Computed values

* BaTaP2 [R-3m]: PBEsol cell volume per atom 21.5 A^3/atom
* CaYTiPt2 [I-4m2]: PBEsol cell volume per atom 22.4 A^3/atom
* MnCo2Ge [Fm-3m], at 2.5 GPa: PET-OMat-S (machine-learned potential) cell volume per atom 11.7 A^3/atom
* Ti6Al3C2N [Cm]: MACE-MPA-0 (machine-learned potential) cell volume per atom 13.6 A^3/atom
* B4P3Sb [P3m1], +1% axial strain in the [1-100] direction: BEEF-vdW cell volume per atom 13.5 A^3/atom
* TaWRu4Rh2 [C2/m]: PET-MAD-S 1.6 (machine-learned potential) cell volume per atom 14.3 A^3/atom
* MgCu2S2 [P-3m1]: PBEsol cell volume per atom 15.1 A^3/atom
* CsRbK2ZnP2 [R3m]: PBEsol cell volume per atom 36.4 A^3/atom